Calculations on a substitutional Hf impurity at the vanadium site (Hf_V) (5-fold site) in sodium trivanadate (NaV3O8) [P21/m] (x_Hf = 16.7%) with DFT-PBEsol yield a net spin moment of the cell of 1 μB and a largest spin moment on one atom of 0.417 μB.
Calculations on a neutral Ba monovacancy (VBa) in ordered BaZr0.5Ti0.5O3 [Fm-3m] (simulation box of 30 atoms) with DFT-r2SCAN (remark: doubtful) yield a net spin moment of the cell of 2 μB.
With DFT-PBE, we obtain for a neutral Sc vacancy in FeScO3 [R32] (40-atom cell) a net spin moment of the cell of 3 μB and a largest spin moment on one atom of 3.965 μB.
Calculations on a substitutional Ge impurity at the Sb site (GeSb) (next to 4 Ga) in In3Ga3As4Sb2 [P3m1] (substituted fraction x = 1/6) with DFT-PBEsol (remark: doubtful) yield a net spin moment of the cell of 0.142 μB and a largest spin moment on one atom of 0.008 μB.
With DFT-r2SCAN, we obtain for a neutral Zn monovacancy (VZn) in ordered Cd0.75Zn0.25S0.5Se0.5 [P1] (simulation box of 32 atoms) (remark: doubtful: the moment doesn't fit the electron count, so bands are partly filled on this k-mesh) a net spin moment of the cell of 1.115 μB and a largest spin moment on one atom of 0.154 μB.
Calculations on a substitutional Ag impurity at the Zn site (AgZn) in body-centered tetragonal zinc oxide (substituted fraction x = 1/16) with DFT-PBE yield a net spin moment of the cell of 1 μB and a largest spin moment on one atom of 0.298 μB.
Calculations on a neutral Ge monovacancy (VGe) (site 2 of 3) in SnGe3Si8 [P3m1] (simulation box of 36 atoms) with DFT (LDA) (remark: doubtful) yield a net spin moment of the cell of 0.156 μB and a largest spin moment on one atom of 0.030 μB.
Calculations on a substitutional Ge impurity at the Al site (GeAl) (4-fold site) in GaAlO3 [Cm] (x_Ge = 25%) with PBE+D3(BJ) (remark: doubtful: the moment doesn't fit the electron count, so bands are partly filled on this k-mesh) yield a net spin moment of the cell of 0.531 μB and a largest spin moment on one atom of 0.116 μB.
With DFT-r2SCAN, we obtain for a substitutional In impurity at the Si site (InSi) (site 4 of 8) in ordered Ge0.0625Si0.9375 [Amm2] (substituted fraction x = 1/30) (remark: doubtful) a net spin moment of the cell of 0.169 μB and a largest spin moment on one atom of 0.026 μB.
Calculations on N substituting for O (site 4 of 4) in MgCuO2 [P21/m] (12.5% N) with r2SCAN+D4 (remark: doubtful: a missing or small moment may come from starting with too little spin, or none) yield a net spin moment of the cell of 0.953 μB and a largest spin moment on one atom of 0.564 μB.
Calculations on a substitutional Ge impurity at the B site (GeB) in BaGaBO3H2 [P63/m] (x_Ge = 25%) with DFT-PBE yield a net spin moment of the cell of 1 μB and a largest spin moment on one atom of 0.462 μB.
With DFT-PBEsol, we obtain for a substitutional P impurity at the Se site (PSe) (site 3 of 3) in a sheet of W2MoS3Se3 (x_P = 11.1%) (remark: doubtful: the moment doesn't fit the electron count, so bands are partly filled on this k-mesh) a net spin moment of the cell of 0.556 μB and a largest spin moment on one atom of 0.091 μB.
Calculations on a neutral P monovacancy (VP) (site 6 of 7) in GaAl6P7 [Cm] (simulation box of 42 atoms) with DFT-r2SCAN yield a net spin moment of the cell of 1 μB and a largest spin moment on one atom of 0.152 μB.
With DFT (LDA), we obtain for a neutral Tl monovacancy (VTl) in ZnTlGaO4 [R3m] (simulation box of 28 atoms) a net spin moment of the cell of 3 μB and a largest spin moment on one atom of 0.288 μB.
Calculations on a substitutional Pd impurity at the Li site (PdLi) (3-fold site) in Li2HfWO6 [R3] (substituted fraction x = 1/8) with DFT-PBE yield a net spin moment of the cell of 1 μB and a largest spin moment on one atom of 0.683 μB.
With DFT-PBEsol, we obtain for a substitutional I impurity at the S site (IS) in ordered W0.25Mo0.75S0.5Te1.5 [P-6m2] (substituted fraction x = 1/6) (remark: doubtful) a net spin moment of the cell of 0.001 μB and a largest spin moment on one atom of 0.000 μB.
With PBE0, we obtain for a substitutional O impurity at the P site (OP) in boron phosphide (BP) [R3m] (substituted fraction x = 1/25) a net spin moment of the cell of 1 μB and a largest spin moment on one atom of 0.062 μB.
With r2SCAN+D4, we obtain for a substitutional C impurity at the N site (CN) (site 5 of 8) in ordered In0.375Ga0.25Al0.375N [Pm] (x_C = 6.25%) a net spin moment of the cell of 1 μB and a largest spin moment on one atom of 0.328 μB.
With DFT-PBE, we obtain for a substitutional La impurity at the Hf site (LaHf) (site 2 of 2) in ordered HfGe0.5Si0.5O4 [C2] (substituted fraction x = 1/4) (remark: doubtful: it relaxed to a cell whose proportions differ from the given one's by over 8%) a net spin moment of the cell of 0.999 μB and a largest spin moment on one atom of 0.169 μB.
Calculations on neutral antisite Te on the W sublattice (TeW) in ordered W0.5Mo0.5Te2 [P-6m2] (simulation box of 24 atoms) with r2SCAN+rVV10 (remark: doubtful) yield a net spin moment of the cell of 0.222 μB and a largest spin moment on one atom of 0.185 μB.
Calculations on V substituting for Zr (4-fold site) in Zr3GeO8 [I-42m] (8.33% V) with DFT-PBEsol yield a net spin moment of the cell of 1 μB and a largest spin moment on one atom of 0.913 μB.
With DFT-PBEsol, we obtain for a substitutional As impurity at the Se site (AsSe) (site 5 of 5) in a sheet of Ga6Se5S (substituted fraction x = 1/15) (remark: doubtful: the moment doesn't fit the electron count, so bands are partly filled on this k-mesh) a net spin moment of the cell of 0.500 μB and a largest spin moment on one atom of 0.081 μB.
Calculations on a substitutional Sb impurity at the Si site (SbSi) in zinc metasilicate (ZnSiO3) [R32] (substituted fraction x = 1/8) with DFT-PBE yield a net spin moment of the cell of 0.924 μB and a largest spin moment on one atom of 0.216 μB.
Calculations on Sb substituting for Sn in TiSnO4 [I-4m2] (1 in 5) with DFT (LDA) (remark: doubtful) yield a net spin moment of the cell of 0.360 μB and a largest spin moment on one atom of 0.065 μB.